Calculated properties

According to r2SCAN meta-GGA, Mg3Zn2In (space group P4/mmm) has an interband ε2 (3 eV) of 7.0 and an interband ε2 (5 eV) of 1.2.